DFT-r2SCAN run on cubic Y2O3, Zr-O pair (Zr_Y–O_i), lowest-energy structure taken separately for each charge (remark: not checked against measurements) finished: lowest principal value of the elastic dipole (positive if it expands the crystal) (charge -1, Fermi level at the valence band top) = -2.2 eV, middle principal value of the elastic dipole (positive if it expands the crystal) (charge -1, Fermi level at the valence band top) = 1.2 eV, highest principal value of the elastic dipole (positive if it expands the crystal) (charge -1, Fermi level at the valence band top) = 3.3 eV
DD-r²SCAN run on monoclinic ZrO2 (space group P21/c, no. 14), Cl-La pair (Cl_O–La_Zr), lowest-energy structure taken separately for each charge (remark: the supercell may bias an open shell's anisotropy; unreliable, as a carrier is only weakly bound; not checked against measurements) finished: lowest principal value of the elastic dipole (positive if it expands the crystal) (charge -1, Fermi level at the valence band top) = 13.9 eV, middle principal value of the elastic dipole (positive if it expands the crystal) (charge -1, Fermi level at the valence band top) = 28.1 eV, highest principal value of the elastic dipole (positive if it expands the crystal) (charge -1, Fermi level at the valence band top) = 37.9 eV
DFT-HSE06 run on 2H-AlN, S-S pair (S_N–S_N), lowest-energy structure taken separately for each charge (remark: not checked against measurements) finished: lowest principal value of the elastic dipole (positive if it expands the crystal) (charge -1, Fermi level at the valence band top) = 39.8 eV, middle principal value of the elastic dipole (positive if it expands the crystal) (charge -1, Fermi level at the valence band top) = 40.6 eV, highest principal value of the elastic dipole (positive if it expands the crystal) (charge -1, Fermi level at the valence band top) = 45.8 eV
DFT-r2SCAN run on Si2N2O (space group Cmc21), B on Si's site next to N on O's site, in its lowest form at each charge (remark: the supercell may bias an open shell's anisotropy; not checked against measurements) finished: lowest principal value of the elastic dipole (positive if it expands the crystal) (charge 0) = -6.5 eV, middle principal value of the elastic dipole (positive if it expands the crystal) (charge 0) = -5.3 eV, highest principal value of the elastic dipole (positive if it expands the crystal) (charge 0) = -3.9 eV
DFT-r2SCAN run on monoclinic HfO2, Sc-Sc pair (Sc_Hf–Sc_Hf), lowest-energy structure taken separately for each charge (remark: not checked against measurements) finished: lowest principal value of the elastic dipole (positive if it expands the crystal) (charge 0) = -3.8 eV, middle principal value of the elastic dipole (positive if it expands the crystal) (charge 0) = 0.4 eV, highest principal value of the elastic dipole (positive if it expands the crystal) (charge 0) = 5.4 eV
DD-r²SCAN run on α-quartz SiO2 (space group P3221, no. 154), Mg-Li pair (Mg_Si–Li_i), lowest-energy structure taken separately for each charge (remark: the spin is unsure; the supercell may bias an open shell's anisotropy; not checked against measurements) finished: lowest principal value of the elastic dipole (positive if it expands the crystal) (charge +1, Fermi level at the valence band top) = 0.8 eV, middle principal value of the elastic dipole (positive if it expands the crystal) (charge +1, Fermi level at the valence band top) = 3.5 eV, highest principal value of the elastic dipole (positive if it expands the crystal) (charge +1, Fermi level at the valence band top) = 8.7 eV
DFT-HSE06 run on zircon-type HfSiO4, Si-Ti pair (Si_Hf–Ti_Hf), lowest-energy structure taken separately for each charge (remark: not checked against measurements) finished: lowest principal value of the elastic dipole (positive if it expands the crystal) (charge 0) = -29.9 eV, middle principal value of the elastic dipole (positive if it expands the crystal) (charge 0) = -22.8 eV, highest principal value of the elastic dipole (positive if it expands the crystal) (charge 0) = -4.0 eV
DFT-HSE06 run on sapphire (Al2O3), C-La pair (C_O–La_Al), lowest-energy structure taken separately for each charge (remark: not checked against measurements) finished: lowest principal value of the elastic dipole (positive if it expands the crystal) (charge 0) = 28.2 eV, middle principal value of the elastic dipole (positive if it expands the crystal) (charge 0) = 32.0 eV, highest principal value of the elastic dipole (positive if it expands the crystal) (charge 0) = 47.7 eV
DFT-r2SCAN run on 4H-SiC, B-Si pair (B_C–Si_C), lowest-energy structure taken separately for each charge (remark: not checked against measurements) finished: lowest principal value of the elastic dipole (positive if it expands the crystal) (charge 0) = 17.5 eV, middle principal value of the elastic dipole (positive if it expands the crystal) (charge 0) = 32.3 eV, highest principal value of the elastic dipole (positive if it expands the crystal) (charge 0) = 33.0 eV
DFT-r2SCAN run on bixbyite In2O3 (space group Ia-3, no. 206), Mo-Zn pair (Mo_In–Zn_In), lowest-energy structure taken separately for each charge (remark: the supercell may bias an open shell's anisotropy; not checked against measurements) finished: lowest principal value of the elastic dipole (positive if it expands the crystal) (charge +1, Fermi level at the valence band top) = -8.2 eV, middle principal value of the elastic dipole (positive if it expands the crystal) (charge +1, Fermi level at the valence band top) = -6.3 eV, highest principal value of the elastic dipole (positive if it expands the crystal) (charge +1, Fermi level at the valence band top) = -5.2 eV
DD-r²SCAN run on diamond (C), B-Sn pair (B_C–Sn_C), lowest-energy structure taken separately for each charge (remark: the pair may not be bound) finished: lowest principal value of the elastic dipole (positive if it expands the crystal) (charge -1, Fermi level at the valence band top) = 53.4 eV, middle principal value of the elastic dipole (positive if it expands the crystal) (charge -1, Fermi level at the valence band top) = 53.4 eV, highest principal value of the elastic dipole (positive if it expands the crystal) (charge -1, Fermi level at the valence band top) = 54.3 eV
DFT-HSE06 run on bromellite (BeO), He in an interstitial position (He_i), most stable configuration on the diffusion path (remark: not checked against measurements) finished: lowest principal value of the elastic dipole (positive if it expands the crystal) (charge 0) = 5.7 eV, middle principal value of the elastic dipole (positive if it expands the crystal) (charge 0) = 6.3 eV, highest principal value of the elastic dipole (positive if it expands the crystal) (charge 0) = 6.3 eV